First-principles data

Calculations on MoVMg2O6 (#146) (element: V) with DFT (r2SCAN) yield an electric field gradient V_zz at the V site of -4.52 10²¹ V/m², an asymmetry parameter of the electric field gradient at the vanadium site of 0.40, a vanadium-51 quadrupolar coupling of 5.68 MHz and a highest ν_NQR(⁵¹V) of 1.20 MHz.